DFT results

| Formula | Symmetry | Functional | Mixing enthalpy with respect to I-4 Mg2SnSiN4 and I-4 Zn2SnSiN4 [meV atom⁻¹] |
|---|---|---|---|
| tetragonal ordered Mg0.5Zn0.5Sn0.5Si0.5N2 | I-4 | PET-MAD-S 1.6 (machine-learned potential) | -2.635 |